Computed values

Within r2SCAN+rVV10, the etch step *MoOCl2 + *Cl → MoOCl3(g) (the Mo is an adatom, and takes Cl from the terrace) on Mo(110) with 3.6 Cl per nm² on its terrace (1.12 nm² cell) (remark: the saddle may be that of another motion) is found to have a TS Bader partial charge on the reacting Cl atom of -0.64 e.